At the hybrid DFT (HSE06) level, Zn2Ta3NbN8 in R-3m (remark: doubtful: it includes the strain energy of another functional's geometry) shows a formation energy referenced to the Fd-3m phases of ZnTa2N4 and ZnNb2N4 of -0.561 meV atom⁻¹. According to AM05, C15 ZrCo2 in Fd-3m has an electronic DOS in a window of about ±0.4 eV centered on the Fermi energy of 1.279 states/eV per atom. According to DFT (r2SCAN), the (110) surface of HfZr5Ru4 in P4/mmm (9.1 Å film) has an electronic DOS in a window of about ±0.2 eV centered on the Fermi energy of 0.687 states/eV per atom. According to DFT (PBEsol), a Sb(Ge) center (site 6 of 8) in Ge8S3SeTe4 in Cm (4.17% Sb) has a cell length a of 17.75 angstrom, a unit cell dimension b of 4.008 angstrom and a unit-cell edge length c of 12.96 angstrom. According to HSE06+D3(BJ), S substituting for O in HHgOF in P212121 (1 in 8) has a theoretical max. energy gap near EF of 2.608 eV and a theoretical electronic gap between occupied and empty levels of 2.608 eV. According to MS1, a film, in (010) orientation, of Zr2O (about 8 Å thick) has a vacuum work function of 3.7 eV. According to DFT-LDA, In3Ga5P8 in Pmm2 has a theoretical max. energy gap near EF of 0.933 eV and a theoretical electronic gap between occupied and empty levels of 0.933 eV. At the hybrid DFT (HSE06) level, a Cu(Pd)^{0} center (next to 2 Cu, 3 In and 7 Pd) in Pd4CuIn in C2/m (36-atom cell, from the pure elements) (remark: doubtful: it includes the strain energy of another functional's geometry) shows an E_f of 0.2 eV.